DFT results

amorphous-phase InGaZnO4, O atom (bonded to 1 In, 1 Ga and 1 Zn at 1.86 to 2.21 Å), no defects, quench #4 | HSE06 on r2SCAN geometries (remark: such values missed their lab check; a learned potential made the glass) | ¹⁷O NMR quadrupolar coupling parameter C_Q -3.11 MHz